First-principles data

Formula; Symmetry; System; Theory; Remark; Substitution energy [eV]
CaCdC2O6; R-3, rhombohedral; Si_C defect, 1 out of 8; vdW-DF-cx; doubtful: it includes the strain energy of another functional's geometry; -1.95
Ti3CrN4; P4/mmm, tetragonal; P_N defect (next to 1 Cr and 5 Ti), 1 out of 16; MACE-MPA-0 (machine-learned potential); -; 2.95
NbVO5; Cm, monoclinic; Hf_Nb defect, 1 out of 4; r²SCAN+rVV10; -; 0.15
HfZrO4; P-4m2; Ti substituting for Zr, 1 in 4; PET-OMat-S (machine-learned potential); -; 1.53
CdI2-type hafnium diselenide; -; Cl_Se defect, 1 out of 18; PBE+D3(BJ); -; -0.61
stishovite (SiO2); P42/mnm; Sb substituting for Si, 1 in 8; r²SCAN+D3(BJ)-ATM; -; 8.38
MgScAlO4; R3m, rhombohedral; Sn_Al defect, 1 in every 4, with +0.5% equibiaxial strain parallel to (0001) in the ordered crystal's frame; r2SCAN meta-GGA; doubtful: it includes the strain energy of another functional's geometry; 6.34
GaNO4; I-4; Cd substituting for Ga, 1 in 4; SevenNet-l3i5 (machine-learned potential); -; 2.60
Sn3S2Se4; Cm, monoclinic; Sb_S defect (site 1 of 2), 1 out of 6; rev-vdW-DF2; -; 1.26
TiPtSe2Te2; Pm, monoclinic; P_Se defect (next to 1 Pt and 2 Ti), 1 out of 8; r²SCAN+rVV10; doubtful: it includes the strain energy of another functional's geometry; 1.21
Co2PtPdSi4; Pm; Zn substituting for Co (next to 2 Co, 2 Pt and 6 Si), 1 in 8; GGA-PBEsol; -; 2.09
CdZn2S3; P3m1; Al substituting for Cd, 1 in 4; GGA-PBEsol; -; 0.10